Q: What does LAK give for Ag2 Br4 Fe1 (Cmmm)?
A: The magnetic moment is 0.57 μB/atom.

Q: What does rev-vdW-DF2 give for hexagonal Ni₃In?
A: The magnetic moment is 0.13 μB/atom.